{"formula": "O interstitial in amorphous In-Ga-Zn-O (In:Ga:Zn = 1:1:2)", "case": "at a site where it rests at charge 0 as a peroxide ion, with O bonded to Ga at 2.13 Å, Zn at 2.16 Å, In at 2.22 Å, and O bonded to Ga at 1.91 Å, Zn at 2.10 Å, Zn at 2.11 Å, Fermi level at the conduction band minimum, against ½O2", "xc": "HISS", "remark": "a learned potential made the glass; not checked against measurements, and a related check on crystals missed; one site in one model", "charged-state formation energy (q = 0) [eV]": 1.24}
{"formula": "otherwise clean Si(001) surface in its 2×1 reconstruction under +1.5% in-plane strain", "case": "reaction PH2* → PH* + H* (decomposition of an adsorbed fragment; the group's H moves to a surface Si atom that is two bonds from its site, and its P atom bonds to a surface Si atom that is bonded to its site) at the two atoms of one dimer (Si-PH2 and Si-H), 2.44 nm² cell", "xc": "r²SCAN+rVV10", "remark": "a bare dimer is flat rather than buckled in some state; on this stretched face a flat dimer may be lower", "new H-Si bond length in the product [Å]": 1.49, "new P-Si bond length in the product [Å]": 2.28}
{"formula": "W (110), bare", "case": "reaction Mo(C6H6)2 → C12H11Mo* + H* (by C-H scission) at a full inhibitor layer of acetic acid (bound by AcOH → C2H3O2* + ½ H2; 7.4 per nm²), less one molecule per cell,, 1.48 nm² cell, gas at 10 Pa", "xc": "transition-state theory on rev-vdW-DF2//r²SCAN+rVV10", "remark": "not checked against measurements; a higher saddle may lie on the way; a lower path may exist; a spectator ligand has slipped on or left its metal; with estimated vibrations", "log10 of the rate constant from the adsorbed state in s⁻¹ at 250 °C": -28.4}
{"formula": "amorphous InGaZnO₄ with a low mass density of 5.53 g cm⁻³", "case": "O atom (bonded to 1 Ga and 2 Zn; 3.68 Å from the defect) at an O vacancy (charge 0; the missing O was bonded to 2 In and 1 Zn; nearest metals In at 1.6 Å, In at 1.9 Å, Zn at 3.4 Å, Zn at 3.4 Å and Zn at 3.5 Å)", "xc": "LAK on r²SCAN geometries", "remark": "such values missed their lab check; a learned potential made the glass", "C_Q (e²qQ/h) of ¹⁷O [MHz]": -4.43}
{"formula": "hydroxylated TiO₂(001) (anatase), 4.7 terminal OH nm⁻²", "case": "etch step HCl(g) → Cl (on 1 Ti) + H (on 1 O) (HCl splitting its H-Cl bond, starting over Ti and O), 1.28 nm² cell", "xc": "transition-state theory on HSE06-D3(BJ)//r²SCAN+rVV10", "remark": "not checked against measurements", "log10 of the reaction rate per free site (s⁻¹) from the gas at 1 Torr and 25 °C": 4.8, "log10 of the reaction rate per free site (s⁻¹) from the gas at 1 Torr and 250 °C": 4.0, "log10 of the reaction rate per free site (s⁻¹) from the gas at 1 Torr and 600 °C": 3.7, "log10 of the kinetic constant in s⁻¹ for the adsorbed molecule passing over the barrier at 25 °C": 9.3, "log10 of the kinetic constant in s⁻¹ for the adsorbed molecule passing over the barrier at 250 °C": 10.5, "log10 of the kinetic constant in s⁻¹ for the adsorbed molecule passing over the barrier at 600 °C": 11.1}
{"formula": "bare (110)-oriented molybdenum surface", "case": "surface Mo atom (bonded to 10 Mo, and to C and F of the adsorbate; level with the adsorbate-free surface's top heavy atom; one of 3 alike) beside reacted hexafluorobutadiene (split into C4F4 (on Mo) and 2 × F (on Mo)), coverage 0.89 per nm²", "xc": "r²SCAN ΔSCF on r²SCAN+rVV10 geometries", "remark": "its lab check passed, but had no case like this; other products may be lower", "Mo 3d5/2 BE (vs. EF, one-point calibration to experiment) [eV]": 227.87, "ΔEB(Mo 3d5/2) relative to the substrate line [eV]": -0.02, "initial-state term of ΔEB(Mo 3d5/2) relative to the substrate line [eV]": 0.15, "core-hole screening contribution to the Mo 3d5/2 BE shift relative to the substrate signal [eV]": -0.17}
{"formula": "slab model of the orthorhombic Pca21 Hf₀.₅Zr₀.₅O₂ (111) surface (free-standing, 3 cation layers)", "case": "polar axis c, Hf and Zr in alternate planes, with 4 H2O taken up on each face and 1 × (H⁺ taken off on the positive face and H⁺ added on the negative face) per 45 Å² cell", "xc": "r²SCAN+rVV10", "remark": "not checked against measurements", "polar displacement in the middle of the film as a fraction of the bulk value, along the bulk displacement direction [%]": 102, "magnitude of the in-plane relative cation–anion displacement in the middle of the slab [Å]": 0.232, "mid-slab polar offset of cations from anions in the direction of the positive surface [Å]": 0.180}
{"formula": "graphite(0001)", "case": "one impact of a neutral 36 eV Ar atom, incident along the normal, aimed at a point 0.1 Å from the middle of the widest gap between the top atoms, on a line that passes 1.32 Å from C at the top and 1.36 Å from C at the top, slab at 0 K, depths below the host's highest atom, negative above it", "xc": "r²SCAN molecular dynamics", "remark": "one trajectory, not a mean", "distance from the impinging particle to its closest neighbor after 1 fs of simulation time [Å]": 3.43, "distance from the impinging particle to its closest neighbor after 5.9 fs of simulation time [Å]": 2.85, "distance from the impinging particle to its closest neighbor after 10.9 fs of simulation time [Å]": 2.30, "distance from the impinging particle to its closest neighbor after 16.6 fs of simulation time [Å]": 1.89, "distance from the impinging particle to its closest neighbor after 19.4 fs of simulation time [Å]": 1.82, "distance from the impinging particle to its closest neighbor after 37.2 fs of simulation time [Å]": 2.44}